With r2SCAN ΔSCF on r2SCAN+rVV10 geometries, we obtain for a surface Ga atom (bonded to 4 N; 1.7 Å below the surface's top heavy atom; one of 6 alike) of GaN(10-10), with one NH2 on each top Ga and one H on each top N (remark: its lab check passed, but had no case like this; its calibration, in a metal, may not carry over) an EB(Ga 2p3/2) (E_vac = 0, calibrated to one experimental line) of 1121.12 eV.
Calculations on a surface Ga atom (bonded to 3 O, and to N of the adsorbate; 1.9 Å below the adsorbate-free surface's top heavy atom) beside reacted ZrCp(NMe2)3 (split into C9H17N2Zr (on O and Zn) and C2H6N (on Ga)) on pristine surface of amorphous InGaZnO4 (coverage 0.86 per nm²) with PBEsol ΔSCF on r2SCAN+rVV10 geometries (remark: its lab check passed, but had no case like this; one small patch, and a learned potential made the glass; its calibration, in a metal, may not carry over; other products may be lower) yield a binding energy Eb of the gallium 2p3/2 level with respect to the vacuum level of the surface without adsorbates (calibrated to one measured line) of 1122.57 eV.
Calculations on a Ga atom (in C2H6Ga; bonded to 2 C, and to O of the surface) of reacted GaMe3 (split into C2H6Ga (on O) and CH3 (on Si)) on CH3-functionalized a-SiO2 with 4.1 Si-CH3 sites per nm² (coverage 0.69 per nm²) with HSE06 ΔSCF on r2SCAN+rVV10 geometries (remark: its lab check passed, but had no case like this; one small patch, and a learned potential made the glass; its calibration, in a metal, may not carry over; other products may be lower) yield a binding energy Eb of the gallium 2p3/2 level with respect to the vacuum level of the surface without adsorbates (calibrated to one measured line) of 1123.21 eV.
Calculations on a surface Ga atom (bonded to 5 O, and to N of the adsorbate; 1.7 Å below the adsorbate-free surface's top heavy atom) beside the adsorbed product of the step O-H* + Hf(NMe2)4 → O-Hf(NMe2)3* + HNMe2 on (010) β-Ga2O3 hydroxylated to 5.8 bridging and 5.8 terminal OH/nm² (coverage 0.73 per nm²) with PBEsol ΔSCF on r2SCAN+rVV10 geometries (remark: its lab check passed, but had no case like this; its calibration, in a metal, may not carry over; the product may have lower forms) yield a binding energy Eb of the gallium 2p3/2 level with respect to the vacuum level of the surface without adsorbates (calibrated to one measured line) of 1121.81 eV.
Calculations on a Ga atom (bonded to 3 C, and to O of the surface) of intact adsorbed GaEt3 on OH-terminated amorphous Al2O3 (7.2 OH nm⁻²) (coverage 0.90 per nm²) with r2SCAN ΔSCF on r2SCAN+rVV10 geometries (remark: its lab check passed, but had no case like this; one small patch, and a learned potential made the glass; the surface is metastable, as it has a lower form; its calibration, in a metal, may not carry over) yield a binding energy Eb of the gallium 2p3/2 level with respect to the vacuum level of the surface without adsorbates (calibrated to one measured line) of 1121.00 eV.